Calculated properties

We ran r2SCAN+rVV10 on an oxygen atom occupying a fluorine lattice site (O_F) in a sheet of Ac1 Br1 F1 I1 (1 in 9) (remark: doubtful) and found that its WF is 7.10 eV.

When an iridium atom occupying a platinum lattice site (Ir_Pt) in fluorite-type PtSn2 [No. 225] (1 in 8) is calculated with DFT-r2SCAN, the lattice parameter a is 6.457 Å, the mean dopant-site bond length (CN = 8) is 2.764 Å and the lattice volume change on a per-atom basis is -1.087 %.

We ran DFT-r2SCAN on Cl6 Cs2 Ru1(110) surface [No. 225] (10.7 Å film) and found that its mean nearest-neighbour distance is 2.613 Å, its film thickness t from the outermost nuclear positions is 10.52 Å and its smallest interatomic separation is 2.314 Å.

We ran DFT-HSE06 on a hafnium atom occupying a zirconium lattice site (Hf_Zr) (14-fold site) in Bi2 Ti1 Zr6 [No. 189] (8.33% Hf) and found that its electronic DOS in a window of about ±0.4 eV centered on the Fermi energy is 0.534 states/eV per atom.

We ran DFT-r2SCAN on Cu7 Si1 [No. 71] and found that its mean atomic volume is 11.5 Å^3/atom.

When Hg2 O1 Rb4(110) surface [No. 12] (12.4 Å film) is calculated with DFT-r2SCAN, the electronic DOS in a window of about ±0.2 eV centered on the Fermi energy is 0.443 states/eV per atom.

We ran DFT-r2SCAN on a neutral vacant indium site (Va_In) (site 1 of 2) in Cl6 Cs1 In2 Y1 [No. 146] (30-atom cell) and found that its mean radial displacement of the defect's first coordination shell (positive outward) is 0.175 Å and its maximum change in position of a host atom is 3.623 Å.

When the neutral oxygen interstitial (O_i) in Si-III (32-atom cell) is calculated with DFT-PBEsol, the maximum change in position of a host atom is 0.421 Å.

We ran DFT-r2SCAN on Ni3 Sb1(111) surface [No. 221] (4.2 Å film) and found that its WF is 4.58 eV.

When Eu2 In1 Zn3 [No. 8] is calculated with DFT-HSE06, the calculated Eg is 0.00 eV.

When Cd3 Mg2 S4 Te1 [No. 160] is calculated with PET-OMat-S (machine-learned potential) (remark: without LO-TO splitting), the top zone-centre optical mode is 358 cm⁻¹.

We ran DFT-r2SCAN on Al1 Ca1 Pd1 Si2 [No. 119] and found that its electronic DOS in a window of about ±0.4 eV centered on the Fermi energy is 0.200 states/eV per atom.

When a neutral vacant manganese site (Va_Mn) (site 2 of 2) in Cs2 Mn3 Te4 [No. 72] (36-atom cell) is calculated with DFT-PBEsol (remark: not the ground state; doubtful: it relaxed to a cell whose proportions differ from the given one's by over 8%), the total magnetic moment per cell is 53 Bohr magnetons and the highest spin moment of any atom is 4.323 Bohr magnetons.

We ran PET-OMat-S (machine-learned potential) on Al3 As1 P2 S3 Zn3 [No. 8] and found that its mean atomic volume is 21.0 Å^3/atom.

When Zr substituting for Hf in Hf4AlP [I422] (1 in 16) is calculated with DFT-PBEsol, the substitution energy is -0.09 eV.

We ran MS-PBEl on Ti2TaCo3 [P4/mmm] and found that its electronic DOS in a window of about ±0.4 eV centered on the Fermi energy is 0.984 states/eV per atom.

When Co3 Ni1(11-20) surface [No. 166] (4.9 Å film) is calculated with DFT-PBEsol, the WF is 4.53 eV.

When the (10-10) surface of CoGa2Al6 [P-62m] (17.8 Å film) is calculated with DFT-PBEsol, the calculated Eg is 0.00 eV.

When a niobium atom occupying a silicon lattice site (Nb_Si) in C1 N4 Si2 [No. 7] (1 in 8) is calculated with PBE0, the calculated gap between the highest occupied and lowest unoccupied levels is 2.476 eV, the total magnetic moment per cell is 1 Bohr magnetons and the highest spin moment of any atom is 0.744 Bohr magnetons.

When the (110) surface of Y5Ir4In [P4/mmm] (9.4 Å film) is calculated with r2SCAN+SOC (remark: doubtful: it includes the strain energy of another functional's geometry), the E_surf is 1.30 J m⁻².

We ran DFT-HSE06 on the (110) surface of Co7Ge3 [C2/m] (14.3 Å film) and found that its magnetic moment is 1.17 μ_B/atom.

We ran HISS on a titanium atom occupying a vanadium lattice site (Ti_V) in Ag1 O4 Sr1 V1 [No. 11] (1 in 4) and found that its calculated widest band gap in the vicinity of the Fermi level is 2.515 eV, its calculated gap between the highest occupied and lowest unoccupied levels is 2.166 eV, its total magnetic moment per cell is 1 Bohr magnetons and its highest spin moment of any atom is 0.470 Bohr magnetons.

We ran r2SCAN+SOC on P1 Ru1 Sr1 [No. 129] and found that its electronic DOS in a window of about ±0.2 eV centered on the Fermi energy is 0.531 states/eV per atom.

When an indium atom occupying an iron lattice site (In_Fe) in Heusler FeCo2Ge [No. 225] (1 in 8) is calculated with DFT-r2SCAN, the lattice parameter a is 5.738 Å, the mean dopant-site bond length (CN = 8) is 2.568 Å and the lattice volume change on a per-atom basis is 1.826 %.